Simulation summary

| crystal | space group | system | observed | functional | remark | work function [eV] |
|---|---|---|---|---|---|---|
| rutile VO2 | P42/mnm | (001) surface, 5.6 Å film | VO2 (P21/c): work function 4.81 eV | PBEsol | - | 4.81 |
| VFeB2 | Amm2 | (010)-oriented surface, 9.0 Å film | - | PBE | - | 4.43 |
| Hf2ZrC3 | P-3m1 | (10-10)-oriented surface, 11.3 Å film | - | optB88-vdW | - | 4.14 |
| nickel monosilicide (NiSi) | Pmmn | (010)-oriented surface, 14.6 Å film | NiSi (Pnma): work function 4.7 eV | BLYP | - | 4.26 |
| In2Bi | P-6m2 | (11-20)-oriented surface, 8.1 Å film | - | LDA | - | 3.95 |
| titanium monosilicide (TiSi) | - | film, in (100) orientation,, about 10 Å thick | - | PBEsol | - | 3.02 |
| TiNbO4 | I-4m2 | (100)-oriented surface, 7.8 Å film | - | LDA | - | 4.15 |
| 4Hb-TaSe2 | P63/mmc | sheet, 1 layer | - | PBE+D3(BJ) | - | 4.62 |
| PtCoSi4 | R-3m | (11-20)-oriented surface, 7.7 Å film | - | PBEsol | - | 5.10 |
| Ti | - | (0001) film, about 9 Å thick | - | r²SCAN | - | 4.55 |
| HfMnGe | P-62m | (10-10)-oriented surface, 22.6 Å film | - | r²SCAN | doubtful | 3.65 |
| InAuNiSn | P3m1 | (11-20) surface, 8.3 Å film | - | PBEsol | - | 4.46 |